{"formula": "tetragonal MnNi6Al", "sg": "P4/mmm", "xc": "PBEsol", "atomic volume [Å3/atom]": 11}
{"formula": "orthorhombic SrNiOTe", "sg": "Cmcm", "xc": "PBE", "formation energy [eV per atom]": -1.1}
{"formula": "HfO2", "sg": "P42/nmc", "case": "-0.5% biaxial strain in the (001) plane", "xc": "PBE", "electron effective mass [m_0]": 0.92}
{"formula": "monoclinic Ni2PAs", "sg": "C2/m", "case": "external pressure of 6 GPa", "xc": "PBEsol", "computed bandgap [eV]": 0.0}